Calculated properties

(11$\bar{2}$0)-oriented Ge$_{2}$SbAuTe$_{5}$ surface in P3m1, film 8.6 angstroms in thickness; GGA-PBEsol; calculated E$_{g}$^dir: 0.393 eV